Calculated properties

Crystal & Method & Remark & Vacancy-mediated migration barrier of substitutional Co on Ru sites along [12̄10], as an Co–vacancy pair [eV] & Vacancy-mediated migration barrier of substitutional Co on Ru sites along [101̄2̄], as an Co–vacancy pair [eV] & Energy barrier for Co interstitial or interstitialcy migration along [12̄10] [eV] & Energy barrier for Co interstitial or interstitialcy migration along [101̄2̄] [eV] \\
\hline
Co diffusion along the [12̄10] symmetric tilt boundary with a (101̄1) boundary plane in hcp Ru & RPBE & the same calculation in r2SCAN missed its lab check & 1.83 & 2.37 & 0.69 & 2.06 \\